First-principles data

[PBE+D3(BJ)] GeSiC2 (space group P-6m2), -0.5% uniaxial strain along [0001]: calculated E_gap = 1.3 eV
[MACE-MPA-0 (machine-learned potential)] Co3RuSi4 (space group R3, rhombohedral), +4.5% (10-10) biaxial strain: strain energy = 53.52 meV atom⁻¹, half-trace of the in-plane stress tensor (compression negative) = 15.10 GPa
[DFT-r2SCAN] PdPtIr2Si4 (space group Pm, monoclinic), +1.6% (001) biaxial strain: density of states within about 0.2 eV of the Fermi energy = 0.151 states/eV per atom, strain energy = 8.080 meV atom⁻¹, half-trace of the in-plane stress tensor (compression negative) = 5.378 GPa
[PET-OMat-S+D3(BJ) (machine-learned potential)] AlGa3As4 (space group Pc, monoclinic): ΔE vs. Pmm2 order = 0.009 meV atom⁻¹